## W(NtBu)2(NMe2)2 adsorbed on amorphous HfO2 with 6.7 OH per nm², coverage 0.42 per nm², intact
RPBE-D3//r²SCAN+rVV10 results
remark: not checked against measurements; one small patch, and a learned potential made the glass; at best metastable, as a reacted form is lower in r2SCAN+rVV10
Ead (negative values indicate attraction to the surface): -1.39 eV

## elementary step MoO(OH)* + H* → MoO* + H2O* on hexagonal MoSi2(10-11) with Si termination
rev-vdW-DF2 results
remark: this method puts whole depositions too far uphill
energy of reaction with all species adsorbed separately: 1.45 eV

## SiO2 on the polar faces of 4H-SiC (model 3), mean line of the regular Si atoms inside the amorphous SiO2 in a stack
PBEsol on HSE06 geometries results
remark: one small model of the interface; the frozen core made Si's shifts 12% too large in test molecules
SD of the initial-state Si 2p CLS over atomic sites: 0.11 eV

## HfO2 (Pbcn, SG 60) with samarium at 6.25% of cation sites, charge neutrality being kept by oxygen vacancies at 1.56% of oxygen sites, stress-free, one quasi-random Hf30Sm2O63 cell
HSE06 on r²SCAN+rVV10 geometries results
remark: not checked against measurements
energy relative to the polar orthorhombic Pca2_1 phase: 32.9 meV per formula unit

## Cu in Fm-3m, complex of an interstitial C atom and a substitutional S_Cu defect, 108-site supercell, 4.03 Å apart, sharing 1 host neighbour, C beside 6 Cu
DFT (r2SCAN) results
distance of the sulfur atom from its nominal lattice position: 0.06 Å

## Ru substituting for Al at the Σ5 (310)[001] symmetric tilt grain boundary in L12 Al3Sc, one solute atom per 1.06 nm²
DFT (PBEsol) results
remark: not checked against measurements
lowest segregation energy, referenced to a substitutional site in bulk Al3Sc (negative values favour segregation): -1.51 eV

## H-terminated Si(100)-(2×1) with one H per dimer atom, reaction Si-H* + MoO2Cl2 → Si-MoO2Cl* + HCl (ligand exchange on a hydrogen-ended surface), 1.18 nm² cell
HSE06-D3(BJ)//r²SCAN+rVV10 with a CCSD(T) cluster correction results
remark: not checked against measurements
desorption energy of the gaseous product: 0.23 eV

## formation of CHCCCHC* and an adsorbed hydrogen atom from CHCHCCHC* on silicon-terminated C49-type TiSi2(021) (Miller indices for a < c < b)
r²SCAN+rVV10//rev-vdW-DF2 results
remark: the same calculation in rev-vdW-DF2 missed its lab check; the saddle has no imaginary mode on a rigid slab
forward activation barrier from the adsorbed reactant: 2.01 eV

## amorphous-phase InGaZnO4, Zn atom (bonded to 5 O; to 4 O without the defect; 3.25 Å from the defect) at an O vacancy holding one H (charge -1; as H on metal; the missing O was bonded to 1 In and 2 Ga; nearest metals Ga at 1.5 Å, Zn at 1.6 Å, Zn at 2.3 Å, Ga at 2.5 Å and Ga at 3.0 Å)
HSE06 on r²SCAN geometries results
remark: such values missed their lab check; a learned potential made the glass; metals trap two of the electrons, and in HSE06 such forms are almost never as stable as charge +1
⁶⁷Zn quadrupole coupling constant (C_Q): 15.9 MHz

## SiC in P63mc, B on C's site at the C core of the basal 30° Shockley partial, 4H polytype, Burgers vector 1/3⟨1-100⟩, line along ⟨11-20⟩, glide plane (0001), core structure: glide set, with its core atoms paired along the line, one defect per 12.3 Å of line
HSE06 on r²SCAN geometries results
remark: not checked against measurements
stable q (core site, EF − EV = Eg/2): -1 e
ground-state charge of the defect in bulk material away from the dislocation, EF at the middle of the band gap: -1 e
charge transition level ε(+1/0) at the dislocation core, relative to the bulk VBM: 0.83 eV
charge transition level ε(0/-1) at the dislocation core, relative to the bulk VBM: 1.23 eV
(+1/0) transition level above the bulk valence band maximum for the defect in bulk material: 0.01 eV
(0/-1) transition level above the bulk valence band maximum for the defect in bulk material: 0.59 eV

## R3m InGaZnO4 with 25% of the Zn atoms replaced by Nb (3.1×10²¹ cm⁻³), crystal with Ga and Zn in separate layers, periodic array of neutral dopants, at the undoped r2SCAN lattice, no spin-orbit coupling
TASK on r²SCAN geometries results
remark: not checked against measurements
Fermi level relative to the conduction band minimum in the rigid-band model of the undoped host with the same number of electrons: 1.899 eV
electronic density of states at EF from the undoped band structure, rigidly filled with the same number of conduction electrons: 3.3e+21 per eV per cm³

## oxygen vacancy in amorphous indium–zinc oxide (In:Zn atomic ratio 1:3), mean over 3 sites with 2 In + 1 Zn around the O site, Fermi level at the conduction band minimum, against ½O2
hybrid DFT (HSE06) results
remark: a learned potential made the glass; not checked against measurements; some of its traps are shallow in r2SCAN, and may ionise in a larger cell
formation energy at charge 0: 3.29 eV

## O interstitial in amorphous In-Ga-Zn-O (In:Ga:Zn = 2:1:3), at a site where it rests at charge 0 as a peroxide ion, with O bonded to In at 2.16 Å, In at 2.25 Å, In at 2.29 Å, and O bonded to Zn at 2.07 Å, Zn at 2.10 Å
HSE06 (relaxed in HSE06) results
remark: a learned potential made the glass; not checked against measurements, and a related check on crystals missed; one site in one model; a lower form of another sort isn't counted
E_CBM - E(0/-): 0.36 eV
E(0/-) - E_VBM: 1.93 eV

## stack of MoS2, MoS2 and WS2 (bottom to top) in AbA BcB CaC stacking, sites lettered from the bottom, anions in capitals, strained to a common lattice
rev-vdW-DF2 with spin-orbit coupling results
remark: not checked against measurements
contribution of layer 2 from the bottom to the conduction band minimum: 43 %
contribution of layer 3 from the bottom to the conduction band minimum: 7 %

## monoclinic ZrO2(-111), hydroxylated (4.5 bridging OH per nm²), reaction O-H* + Hf(NMe2)4 → O-Hf(NMe2)3* + HNMe2 (Hf(NMe2)4 = tetrakis(dimethylamido)hafnium) at a full inhibitor layer of butanal (bound by butanal + H* → C4H9O*; 3.0 per nm²), less one molecule per cell,, 1.33 nm² cell, gas at 10 Pa
transition-state theory on ωB97M-V//r²SCAN+rVV10 results
remark: not checked against measurements; an unconfirmed saddle; the separated products may be too high; with estimated vibrations
lg(r_net / s⁻¹) per site, competing pathways excluded, T = 150 °C: 4.1
lg(r_net / s⁻¹) per site, competing pathways excluded, T = 250 °C: 4.1
lg(r_net / s⁻¹) per site, competing pathways excluded, T = 350 °C: 4.0

## gas-phase reaction Mo((CH3)3CN)2Cl2 → Mo((CH3)3CN)(NH)Cl2 + CH3C(CH2)CH3
ωB97M-V//PBE0-D3(BJ) results
remark: this method missed its lab check on main-group barriers
activation enthalpy at 298 K (one step): 231.0 kJ/mol

## bare (0001) face of beta-Si3N4, intact adsorbed SiMe3(NMe2), coverage 0.67 per nm²
r²SCAN on r²SCAN+rVV10 geometries results
remark: the surface is metastable, as it has a lower form; at best metastable, as a reacted form is lower
adsorbate-induced vacuum level shift relative to the adsorbate-free surface: -1.18 eV

## c-BP, P vacancy, charge +1, no free-carrier scattering
PBEsol (partly with r²SCAN force constants) + T-matrix and Boltzmann transport results
remark: the same calculation in r2SCAN missed its lab check on dopants that give free carriers; from a small supercell, whose images affect the defect strongly; a lower structure may have been missed; this charge state may not be the stable one
defect concentration for a 10% reduction in lattice thermal conductivity at 300 K: 1.8e+18 cm^-3
defect concentration for a 50% reduction in lattice thermal conductivity at 300 K: 2.6e+19 cm^-3

## Cl substituting for Si at the coincidence interface of B20 CoSi(001) with Ti(0001), one solute atom per 1.15 nm², matched at 6:15 surface cells, rotated by 0°, Ti strained by 3.4% and -0.5%
DFT (r2SCAN) results
remark: not checked against measurements; an idealized interface, with no sites tried inside the Ti; the partner has distorted; a lower structure may exist; a lower, rearranged form isn't counted; the host has moments that may be an artifact; the interface was relaxed in a higher electronic state; the solute relaxes over 1 Å off that site
lowest segregation energy, referenced to a substitutional site in bulk CoSi (negative values favour segregation): -3.96 eV

## Pca2_1 ZrO2:(Al,Y) with 6.25% Al and 6.25% Y on the cation sublattice and 3.12% charge-compensating V_O on the O sublattice, stress-free, one quasi-random Zr28Al2Y2O62 cell
hybrid DFT (HSE06) results
remark: not checked against measurements; a more distorted form of the stress-free polar phase is lower
VRH bulk modulus: 179 GPa
Hill-averaged shear modulus: 82 GPa

## gaseous cyclo[C(CH(CH3)2)CH2CH2C(CH3)CHCH], 10 Pa in 100 Pa of N2
unimolecular rate theory on CCSD(T)//PBE0-D3(BJ) results
remark: the same calculation in ωB97M-V missed its lab check on main-group rates; faster routes may be missing
upper bound on the total one-step unimolecular decomposition rate constant, as log10(k/s⁻¹), at 100 °C: -20.3
upper bound on the total one-step unimolecular decomposition rate constant, as log10(k/s⁻¹), at 200 °C: -11.9
upper bound on the total one-step unimolecular decomposition rate constant, as log10(k/s⁻¹), at 300 °C: -6.4
upper bound on the total one-step unimolecular decomposition rate constant, as log10(k/s⁻¹), at 400 °C: -2.6
temperature at which the upper bound on the total single-step unimolecular decomposition rate constant reaches 0.01 s⁻¹: 420 °C

## amorphous multicomponent oxide with In, Ga and Zn cations in a mole ratio of 1:1:2, In atom (with a share of the trapped electrons; neighbours O at 2.16, 2.19 and 2.20 Å; nearest metal Zn at 2.75 Å; 3.31 Å from the defect) at interstitial H (charge -1; as a hydroxyl; nearest metals Zn at 2.4 Å, Zn at 2.5 Å, Zn at 2.6 Å, In at 2.8 Å and Zn at 3.1 Å)
DFT (r2SCAN) results
remark: a learned potential made the glass; it may ionize in a larger cell; metals trap two of the electrons, and in HSE06 such forms are almost never as stable as charge +1
change in atomic-sphere s occupancy Δns (same atom, with the defect minus without): 0.23

## amorphous multicomponent oxide with In, Ga and Zn cations in a mole ratio of 5:1:6, O atom (bonded to 1 Ga and 2 Zn; 2.43 Å from the defect) at an O vacancy holding one H (charge -1; as H on metal; the missing O was bonded to 1 In, 1 Ga and 2 Zn; nearest metals Zn at 1.9 Å, Ga at 1.9 Å, In at 2.2 Å, Zn at 2.3 Å and Zn at 3.4 Å)
DFT (r2SCAN) results
remark: not checked against measurements; a learned potential made the glass; it may ionize in a larger cell; metals trap two of the electrons, and in HSE06 such forms are almost never as stable as charge +1; without the cell's charged background, about 0.2 eV higher per unit of positive charge; with the core hole its sign may differ
initial-state ΔBE(O 1s) vs. the O mean in the defect-free film: -0.12 eV
O 1s binding energy shift without final-state effects, relative to the same atom in the absence of the defect: 0.09 eV

## antiparallel bilayer of CdI2-type ZnCl2 on H-MoTe2 in AbA CbA stacking, sites lettered from the bottom, anions in capitals, strained to a common lattice
HSE06 on r²SCAN+rVV10 geometries results
remark: not checked against measurements
E_VBM(K) − E_vac (top side): -5.065 eV
fraction of the VBM state localized on layer 1 from the bottom: 100 %
fraction of the VBM state localized on layer 2 from the bottom: 0.00 %
vacuum-aligned CBM at K (top-side vacuum reference): -3.538 eV
contribution of layer 1 from the bottom to the conduction band minimum: 100 %
contribution of layer 2 from the bottom to the conduction band minimum: 0.00 %